Simulation summary

According to r2SCAN+rVV10, wurtzite ZnO with Cd on 41.7% of the cation sites (stress-free, one quasi-random Zn28Cd20O48 cell) (remark: not checked against measurements; the gap is narrow, which makes responses unsure) has a static permittivity perpendicular to c (at fixed strain) of 10.47 and a static permittivity along c (at fixed strain) of 11.21.
According to PBE0-D3(BJ), the gas-phase reaction W(iBu)Cl5 → WCl5 + iBu has a W-C distance to the leaving ligand in the reactant of 2.177 Å, a total Wiberg-Mayer bond order to the leaving ligand of 0.79, a relaxed force constant of the bond that breaks of 159 N/m, a Bader charge on the leaving ligand in the reactant of -0.03 e and an electronic dissociation energy to unrelaxed fragments of 240 kJ/mol.
According to DFT-r2SCAN, an O atom (bonded to 1 In, 1 Ga and 2 Zn; 3.34 Å from the defect) at interstitial H (charge +1; as a hydroxyl; nearest metals Ga at 2.4 Å, Zn at 2.5 Å, Zn at 2.6 Å, Zn at 2.8 Å and Ga at 2.9 Å) in amorphous oxide with a metal composition of In:Ga:Zn = 1:1:2 (remark: such values missed their lab check; a learned potential made the glass) has a quadrupole coupling C_Q of ¹⁷O of 3.15 MHz and a field-gradient asymmetry η of 0.83.
At the HSE06+rVV10 on r2SCAN+rVV10 geometries level, Au adatom on free-standing 1H-MoS2 monolayer with a MoS_6 vacancy, one Mo removed with all six nearest S (adsorption site, 74-atom periodic sheet) shows a highest filled level relative to the vacuum (on the atom's side) of -5.98 eV and a lowest empty level relative to the vacuum (on the atom's side) of -5.51 eV.